Computed values

Task: estimate the DFT-HSE06 result for Ni₂PtPdGeSi (P4mm) (-2.4% uniaxial strain along [110]).
Answer: density of states within about 0.2 eV of the Fermi energy 0.120 states/eV per atom, strain-induced change in total energy 6.397 meV/atom and longitudinal stress in uniaxial tension (+) or compression (−) -6.751 GPa

Task: estimate the DD-RSH-CAM result for wurtzite zinc sulphide.
Answer: theoretical Eg (direct) 4.017 eV
Measurements on ZnS (P63mc) find a band gap of 3.91 eV (2H, 2 K, gap at Gamma).

Task: estimate the DFT-PBEsol result for SnTiBa₂Se₆ (Fm3̄m) (remark: doubtful).
Answer: density of states within about 0.2 eV of the Fermi energy 0.408 states/eV per atom

Task: estimate the DFT-PBEsol result for ScAgCuGa (F-43m).
Answer: bulk modulus K 112 GPa